First-principles data

According to vdW-DF, orthorhombic O6 Pt3 Sr1 [Cmmm] has a calculated band gap of 0.0 eV.